Simulation summary

Calculations on HfCoCuSi2 in I-4m2 with DFT (r2SCAN) yield a density of states within about 0.2 eV of the Fermi level of 0.637 states/eV per atom.

With PET-OMat-S (machine-learned potential), we obtain for Rb2SBr4 in I4/mmm a lowest optical phonon at the zone centre (negative if imaginary) of 27.25 cm⁻¹.

With DFT (PBEsol), we obtain for CsZnSb in P63/mmc (remark: doubtful) a mean electron effective mass of 0.05 m_e.

Calculations on ScPdGa5 in P4/mmm with hybrid DFT (HSE06) yield a lowest optical phonon at the zone centre (negative if imaginary) of 91.57 cm⁻¹.